First-principles data

CoCu$_3$Al$_3$ (Imm2)
functional: GGA-PBE
remark: doubtful: it includes the strain energy of another functional's geometry
ΔH$_f$: -0.19 eV per atom

RuNi$_2$Si (Fm-3m)
functional: GGA-PBE
ΔH$_f$: -0.05 eV per atom

SiTa (I-4m2)
functional: LDA
ΔH$_f$: 0.11 eV per atom

ScBN$_2$ (P-6m2)
functional: MACE-MPA-0 (machine-learned potential)
remark: doubtful: it includes the strain energy of another functional's geometry
ΔH$_f$: 0.13 eV per atom

PbBi6Se10 (R-3m)
functional: LDA
ΔH$_f$: -0.44 eV per atom

CaTiAsBr (Pmm2)
functional: GGA-PBE
remark: doubtful: it includes the strain energy of another functional's geometry
ΔH$_f$: -0.79 eV per atom

Ge$_2$ZrNbO$_6$ (P4/mmm)
functional: SevenNet-0 (machine-learned potential)
ΔH$_f$: -1.91 eV per atom

PtPdNi$_2$Ge$_4$ (Pm)
functional: LDA
ΔH$_f$: -0.45 eV per atom

FeSi (P6/mmm)
functional: revPBE
remark: doubtful: it includes the strain energy of another functional's geometry
ΔH$_f$: -0.28 eV per atom
experimental value: FeSi (P213): formation enthalpy = -78.659 kJ/mol (298 K)

Hg$_6$SSe$_3$Te$_2$ (P3m1)
functional: r²SCAN
remark: doubtful
ΔH$_f$: -0.19 eV per atom

dimagnesium germanide (Mg$_2$Ge) (P6$_3$/mmc)
functional: GGA-PBEsol
ΔH$_f$: -0.15 eV per atom
experimental value: Mg2Ge (Fm-3m): formation enthalpy = -115 kJ/mol

Sn$_2$SbAuSe$_5$ (P3m1)
functional: GGA-PBEsol
remark: doubtful: it includes the strain energy of another functional's geometry
ΔH$_f$: -0.21 eV per atom

gallium monosulfide (GaS) (R-3m)
functional: PBE+D3(BJ)
ΔH$_f$: -0.73 eV per atom
experimental value: GaS (P63/mmc): formation enthalpy = -50 kcal/mol (298 K)

SrCr2SnO6 (Amm2)
functional: PBE+U
ΔH$_f$: -2.23 eV per atom

TiTaNbC3 (P-3m1), P-3m1 order with 0% unlike pairs
functional: GGA-PBE
remark: doubtful: it includes the strain energy of another functional's geometry
ΔH$_f$: -0.76 eV per atom

TaSnS$_4$ (P-3m1)
functional: MACE-MPA-0 (machine-learned potential)
remark: doubtful: it includes the strain energy of another functional's geometry
ΔH$_f$: -0.54 eV per atom